DFT results

Crystal & Symmetry & Case & Theory & Remark & Result \\
\hline
Cu$_{3}$Mg$_{5}$CoO$_{9}$ & P-1 & - & DFT-HSE06 & - & volume per atom 9.6 Å³ per atom \\
ordered MgTe$_{0.8}$Se$_{0.2}$ & R3m & - & HSE06+D3 & - & enthalpy of formation -1.10 eV per atom \\
Ag2GeTe3 & Cc & (011) surface & r2SCAN+rVV10 & may be polar & surface energy per unit area 0.45 J m⁻² \\
HfTa3Si2 & Cmmm & (131) surface & DFT-r2SCAN & - & E$_{vac}$ − E$_{F}$ 4.32 eV \\
Ca$_{4}$Bi$_{9}$CdSbO$_{30}$ & P3 & - & HSEsol & - & magnetization M 0.00 Bohr magnetons per atom \\
CaCu$_{7}$Mn$_{4}$AlGe$_{3}$Se$_{16}$ & P1 & - & DFT-HSE06 & - & volume per atom 23.5 Å³ per atom \\
LaPd$_{3}$Se$_{4}$ & Pm-3n & - & DFT-r2SCAN & - & enthalpy of formation -0.99 eV per atom \\
CoRh$_{2}$Zn & P4/mmm & - & DFT-r2SCAN & - & D$_{calc}$ 10.39 g/cm³; decomposition energy (negative if stable) 16 meV atom⁻¹; cohesive energy (E$_{coh}$) 4.49 eV per atom; DOS(E$_{F}$) 0.62 per eV per atom \\
Sc$_{2}$GeO$_{5}$ & C2/c & - & DFT-r2SCAN & - & magnetization M 0.00 Bohr magnetons per atom \\
Tm2GaSiSe4 & P-3m1 & - & DFT-HSE06 & - & enthalpy of formation -1.42 eV per atom \\
NaLa$_{5}$S$_{8}$ & I-4 & - & r2SCAN+rVV10 & - & D$_{calc}$ 4.89 g/cm³; decomposition energy (negative if stable) -18 meV atom⁻¹; cohesive energy (E$_{coh}$) 5.79 eV per atom \\
Li$_{2}$ZnSnS$_{4}$ & Pc & - & the study of doping limits (r2SCAN, against HSE06's band edges) & - & VBM-referenced Fermi energy at the hole-doping limit 0.89 eV; depth of the n-type pinning level below the bottom of the conduction band 0.96 eV; min(n-type doping limit below CBM, p-type doping limit above VBM) 0.89 eV \\
Ru$_{5}$GaAl$_{7}$ & I4mm & (001)-oriented surface & DFT-r2SCAN & - & surface energy per unit area 1.39 J m⁻² \\
Ru$_{3}$Pt$_{2}$ & R3m & (0001)-oriented surface & DFT-r2SCAN & - & E$_{vac}$ − E$_{F}$ 5.39 eV \\
W$_{8}$Mo$_{2}$N$_{11}$ & Cmmm & - & DFT-r2SCAN & - & magnetization M 0.00 Bohr magnetons per atom \\
Pd15PtGe5Te6 & Cm & - & DFT-r2SCAN & - & D$_{calc}$ 9.69 g/cm³; decomposition energy (negative if stable) 61 meV atom⁻¹; cohesive energy (E$_{coh}$) 4.11 eV per atom; DOS(E$_{F}$) 0.36 per eV per atom \\